Computed values

Formula & Space group & Case & Theory & E_strain [meV/atom] & Average in-plane stress (tensile positive) [GPa] \\
\hline
orthorhombic LaSO & Cmce & -2.4% (010) biaxial strain & SCAN & 12.98 & -4.449 \\